DFT results

Q: What does r²SCAN give for zirconium monoarsenide (space group P2<sub>1</sub>3)?
A: The modulus of elasticity in shear is 74.6 GPa and the Young's modulus E is 188 GPa.

Q: What does r²SCAN give for Nb<sub>3</sub>C<sub>2</sub> (space group R-3m)?
A: The calculated VBM–CBM gap is 0.00 eV.

Q: What does r²SCAN give for the strontium manganite (211) surface (space group Pm-3m)?
A: The work function Φ is 4.78 eV.

Task: estimate the r²SCAN result for Zr<sub>4</sub>Ga<sub>3</sub>C<sub>6</sub> (space group P6<sub>3</sub>/mmc).
Answer: mass density 6.53 g/cc, E<sub>hull</sub> (compound itself excluded from the hull) 162 meV atom⁻¹, cohesive energy E<sub>c</sub> 6.38 eV atom⁻¹ and N(E<sub>F</sub>) 0.08 per eV per atom